crystal & space group & system & theory & softest optical mode frequency at q = 0 (negative if unstable) [cm⁻¹] \\
\hline
FrKI2 & #166 & - & vdW-DF2 & 46.42 \\
HfSi4C3Ge2 & #8 & - & DFT-PBEsol & 62.76 \\
HfVSe4 & #10 & - & vdW-DF2 & 46.85 \\
Ag2InGaSe2Te2 & C2 & +1% biaxial strain in the (001) plane & DFT-r2SCAN & 23.96 \\
BaTiIrGa & F-43m & - & SevenNet-l3i5 (machine-learned potential) & 87.18 \\
Cs2KAuF6 & Fm-3m & on the lattice of Cs2KCuF6 & MACE-MPA-0 (machine-learned potential) & -48.38 \\
V7Cr & #139 & biaxially strained by -1.5% in the (001) plane & DFT-HSE06 & 106.1 \\
rock-salt SrO & #225 & +3.6% [001]/[110] shear strain & N12 & 198.6 \\